First-principles data

When gaseous ScCl3(NH3)⁺ (doublet, cation of: amminetrichloroscandium) is calculated with ωB97X-D3(BJ), the minimum center–ligand bond length r(Sc–Cl) is 2.221 Å, the max. central atom-ligand distance d(Sc-Cl) is 2.372 Å, the distance between Sc and N is 2.244 Å, the Cl-Sc-Cl bond angle (min.) is 68 °, the largest Cl–Sc–Cl bond angle is 128 ° and the smallest Cl–Sc–N bond angle is 107 °.
We ran ωB97X-D3(BJ) on gaseous ScCl3⁺ (doublet, cation of: scandium trichloride) and found that its minimum center–ligand bond length r(Sc–Cl) is 2.187 Å, its max. central atom-ligand distance d(Sc-Cl) is 2.335 Å, its Cl-Sc-Cl bond angle (min.) is 69 ° and its largest Cl–Sc–Cl bond angle is 120 °.